Simulation summary

formula	system	functional	remark	result
O-vacancy defect near the interface of an amorphous SiO2 film on amorphous InGaZnO4	1.2 Å into the amorphous InGaZnO4 from interface 2, at a site bonded to 3 In, Fermi level at the VBM of amorphous InGaZnO4, against O2 molecules	HISS	one site in one model; not converged with the cell's size; an unsure charge correction; not checked against measurements	formation energy (charge -2) 11.06 eV
CHCCHC on Ru(0001) with 3.9 preadsorbed O atoms per nm²	1.02 nm² cell	rev-vdW-DF2	this method missed its lab check on clean surfaces	formation energy (against CH4(g) and H2(g)) 4.47 eV; change in adsorption energy from the clean surface (positive if weaker) 0.78 eV
CHCC on the Si-terminated IrSi(011) surface (axes b < a < c)	-	optB88-vdW//rev-vdW-DF2	the same calculation in rev-vdW-DF2 missed its lab check	formation energy (against CH4(g) and H2(g)) 5.37 eV
one F atom replacing one O atom in amorphous In-Ga-Zn oxide (In:Ga:Zn atomic ratio 3:1:2)	at an O site originally bonded to In at 2.08 Å, In at 2.16 Å, In at 2.20 Å, In at 2.28 Å, Fermi level at the conduction band minimum, against ½F2 and ½O2	HSE06 (relaxed in HSE06)	a learned potential made the glass; not checked against measurements; one site in one model	formation energy (charge +1) -0.54 eV; formation energy (charge -1) 0.62 eV
Ti(NH2)F on N/Ti-terminated TiN(100)	-	r²SCAN+rVV10//rev-vdW-DF2	the same calculation in rev-vdW-DF2 missed its lab check	formation energy (against Ti(s), HF(g), NH3(g) and H2(g)) -3.14 eV
one F atom replacing one O atom in amorphous In-Zn oxide (In:Zn atomic ratio 1:1)	at an O site originally bonded to Zn at 1.96 Å, In at 2.09 Å, In at 2.14 Å, Zn at 2.22 Å, Fermi level at the conduction band minimum, against ½F2 and ½O2	HSE06 hybrid DFT	a learned potential made the glass; not checked against measurements; one site in one model	formation energy (charge +1) -1.60 eV
CH3CH2O adsorbed on W(110)	-	optB88-vdW//rev-vdW-DF2	the same calculation in rev-vdW-DF2 missed its lab check	formation energy (against CH4(g), H2O(g) and H2(g)) -0.18 eV
CCCC adsorbed on the Ir(211) surface	-	RPBE//rev-vdW-DF2	the same calculation in rev-vdW-DF2 missed its lab check	formation energy (against CH4(g) and H2(g)) 7.33 eV
Cl_i defect in amorphous In-Ga oxide, cation ratio In:Ga = 2:1	at a site where it rests at charge -1 as a chloride ion, with Cl bonded to In at 2.54 Å, In at 2.66 Å, In at 2.68 Å, Fermi level at the conduction band minimum, against ½Cl2	DD-PBE0	a learned potential made the glass; not checked against measurements; one site in one model	formation energy (charge -1) -0.73 eV
interstitial O2 molecule in amorphous In-Ga-Zn oxide (In:Ga:Zn = 2:3:1)	at a site beside a void where it rests at charge 0 as a triplet O2 molecule, with O bonded to no metal, and O bonded to no metal, Fermi level at the conduction band minimum, against O2 gas	DD-PBE0	a learned potential made the glass; not checked against measurements, and a related check on crystals missed; without dispersion; one site in one model	formation energy (charge 0) 1.14 eV; formation energy (charge -1) 0.39 eV; formation energy (charge -2) -1.27 eV
MoCpN(CO) adsorbed on Mo(110)	-	RPBE//rev-vdW-DF2	the same calculation in rev-vdW-DF2 missed its lab check	formation energy (against Mo(s), CH4(g), H2O(g), NH3(g) and H2(g)) 5.74 eV
one N atom replacing one O atom in amorphous In-Ga-Zn oxide (In:Ga:Zn atomic ratio 2:2:1)	at an O site originally bonded to Ga at 1.83 Å, Ga at 1.99 Å, In at 2.14 Å, Fermi level at the conduction band minimum, against ½N2 and ½O2	DD-PBE0	a learned potential made the glass; not checked against measurements, and a related check on crystals missed; a single hole may be bound too weakly; one site in one model	formation energy (charge 0) 4.51 eV
atomic H adsorbed on Si-terminated CoSi2(111) precovered with 1.3 Co(Cp) per nm²	1.49 nm² cell	rev-vdW-DF2	this method missed its lab check on clean surfaces	formation energy (against H2(g)) -0.29 eV
missing Rh atom in the fcc Rh(331) surface	in a larger cell of 180 sites, ideal cut	DFT (PBEsol)	not checked against measurements	formation energy (against the bulk) 0.61 eV
AlH(CH3) adsorbed on Al/Ni-terminated NiAl(110) precovered with 7.5 Cl per nm²	0.94 nm² cell	RPBE//rev-vdW-DF2	the same calculation in rev-vdW-DF2 missed its lab check on clean surfaces	formation energy (against Al(s) and CH4(g)) -0.27 eV; change in adsorption energy from the clean surface (positive if weaker) -0.16 eV
CNH2 adsorbed on Co/Si-terminated CoSi(100)	-	r²SCAN+rVV10//rev-vdW-DF2	the same calculation in rev-vdW-DF2 missed its lab check; the slab's lower magnetic state isn't used	formation energy (against CH4(g), NH3(g) and H2(g)) 1.79 eV
O_i defect in amorphous Ga-Zn oxide, cation ratio Ga:Zn = 2:1	at a site where it rests at charge 0 as a peroxide ion, with O bonded to Ga at 1.94 Å, Ga at 1.96 Å, and O bonded to Ga at 1.89 Å, Zn at 2.33 Å, Fermi level at the conduction band minimum, against ½O2	HSE06 hybrid DFT	a learned potential made the glass; not checked against measurements, and a related check on crystals missed; a single hole may be bound too weakly; one site in one model	formation energy (charge -1) -0.73 eV
CHCHCHCHCHO adsorbed on the Cu(111) surface	-	r²SCAN+rVV10//rev-vdW-DF2	the same calculation in rev-vdW-DF2 missed its lab check	formation energy (against CH4(g), H2O(g) and H2(g)) 6.91 eV
N_O in a-InGaZnO4 (cooling rate 270 K/ps)	at an O site originally bonded to Ga at 1.83 Å, Ga at 1.99 Å, In at 2.21 Å, In at 2.45 Å, Fermi level at the conduction band minimum, against ½N2 and ½O2	r2SCAN meta-GGA	a learned potential made the glass; not checked against measurements, and a related check on crystals missed; a single hole may be bound too weakly; one site in one model; may include the glass's own relaxation	formation energy (charge 0) 4.77 eV
F_i defect in amorphous In-Zn oxide, cation ratio In:Zn = 1:3	at a site where it rests at charge -1 as a fluoride ion, with F bonded to Zn at 2.05 Å, Zn at 2.05 Å, In at 2.19 Å, Fermi level at the conduction band minimum, against ½F2	r2SCAN meta-GGA	a learned potential made the glass; not checked against measurements; one site in one model	formation energy (charge -1) -2.62 eV
atomic Al adsorbed on Al-terminated θ-CuAl2(001) precovered with 15.7 Al per nm²	1.46 nm² cell	optB88-vdW//rev-vdW-DF2	the same calculation in rev-vdW-DF2 missed its lab check on clean surfaces; the surface itself rearranges	formation energy (against Al(s)) 0.14 eV; change in adsorption energy from the clean surface (positive if weaker) 0.14 eV
an interstitial O2 molecule in amorphous In-Zn oxide (In:Zn = 1:5)	at a site beside a void where it rests at charge 0 as a triplet O2 molecule, with O bonded to no metal, and O bonded to Zn at 2.27 Å, Fermi level at the conduction band minimum, against O2 gas	DD-PBE0	a learned potential made the glass; not checked against measurements, and a related check on crystals missed; without dispersion; one site in one model	formation energy (charge 0) 1.76 eV; formation energy (charge -1) 0.52 eV; formation energy (charge -2) -0.77 eV
cyclo[CH(SiI)CHCHCHCH]* on Si-terminated TaSi2(10-12)	-	r²SCAN+rVV10//rev-vdW-DF2	the same calculation in rev-vdW-DF2 missed its lab check	formation energy (against HI(g), SiH4(g), CH4(g) and H2(g)) 4.21 eV
interstitial Cl in amorphous Ga-Zn oxide (Ga:Zn = 5:1)	at a site where it rests at charge -1 as a chloride ion, with Cl bonded to Ga at 2.30 Å, Zn at 2.33 Å, Zn at 2.81 Å, Fermi level at the conduction band minimum, against ½Cl2	DD-PBE0	a learned potential made the glass; not checked against measurements; one site in one model; includes a lasting rearrangement of the glass	formation energy (charge -1) -1.49 eV